Simulation summary

BaMn2AsN in Cmcm, (112) surface
functional: r²SCAN
remark: on (112), N next to Mn, H to Ba, Mn and N
r2SCAN activation energy for dissociation of adsorbed NH3: 0.56 eV
energy of the NH3 dissociation transition state with the r2SCAN functional: -0.08 eV